DFT results

r2SCAN+rVV10 gives a single adsorbed Ru atom on Ru(0001) surface-alloyed with Al to 25% of the top layer (remark: not checked against measurements; functionals disagree on its spin; the slab's magnetism may be an artefact; the added element's arrangement is assumed) a hopping diffusion barrier in the easiest direction of 0.601 eV. r2SCAN+rVV10 predicts that a single Cu adatom on Cu(100) under 1.5% of biaxial compression (remark: not checked against measurements) has a hopping diffusion barrier in the easiest direction of 0.578 eV and a barrier for exchange with a surface atom of 1.070 eV.